First-principles data

Formula, Space group, Functional, Remark, Result
O48PdSc7W12, No. 1, r2SCAN, the magnetic order is undecided, highest magnetic moment on any atom 0.60 μB; net magnetization 0.01 T; FM stabilisation energy against the most favourable competing order 0.0 meV per magnetic atom
GeIn2La5, No. 140, r2SCAN, -, highest magnetic moment on any atom 0.22 μB; net magnetization 0.06 T; abs(P(E_F)) 43 %; FM stabilisation energy against the most favourable competing order 9 meV per magnetic atom
MnSn2Te4, No. 166, r2SCAN+rVV10, -, highest magnetic moment on any atom 4.20 μB; net magnetization 0.00 T; abs(P(E_F)) 0.00 %; FM stabilisation energy against the most favourable competing order -20 meV per magnetic atom
Cu2O7Sr4, No. 12, r2SCAN+U, the magnetic order is undecided, highest magnetic moment on any atom 0.31 μB; net magnetization 0.03 T; abs(P(E_F)) 11 %; FM stabilisation energy against the most favourable competing order -1 meV per magnetic atom